Task: estimate the AM05 result for a neutral B-on-P antisite defect (site 4 of 4) in B3P2Sb (P3m1, No. 156) (48-atom cell, from the pure elements) (remark: doubtful: it includes the strain energy of another functional's geometry).
Answer: E_f 2.83 eV

Q: What does r2SCAN give for a neutral Mg self-interstitial in ordered Mg0.2Cd0.4Zn0.4O (Cm, No. 8) (30-atom cell, from the pure elements)?
A: The E_f is -0.13 eV.

Q: What does r2SCAN+SOC give for a neutral Ca-on-In antisite defect in Ca5InGa2 (Fmmm, No. 69) (32-atom cell, from the pure elements) (remark: doubtful: it includes the strain energy of another functional's geometry)?
A: The E_f is 2.46 eV.

Q: What does r2SCAN give for the neutral In vacancy (next to 2 Sb and 4 Se) in In4SbSe3 (I4/mmm, No. 139) (32-atom cell, from the pure elements)?
A: The E_f is 0.52 eV.